r2SCAN run on zinc-blende ZnS, substitutional aluminum impurity at the zinc site paired with hydrogen in an interstitial position, charge 0, C3v symmetry, local vibrational mode: the 5th highest of 5, in a phonon gap (remark: its lab check passed, but had no case like this) finished: ν_harm = 229 1/cm, harmonic vibrational wavenumber after ³²S → ³⁴S substitution of one S atom 2.58 Å from the Al of the defect = 227 1/cm